[r2SCAN+D3(BJ)] Pd3TaTeSe7 (space group Pm), +2.4% uniaxial strain along [001]: unit-cell parameter a = 5.533 Å, unit-cell edge length b = 3.620 Å, cell parameter along the c axis = 13.20 Å, calculated density = 7.436 g cm⁻³, average nearest-neighbor distance ⟨dNN⟩ = 2.524 Å, shortest center-to-vertex distance in the Pd coordination polyhedron = 2.485 Å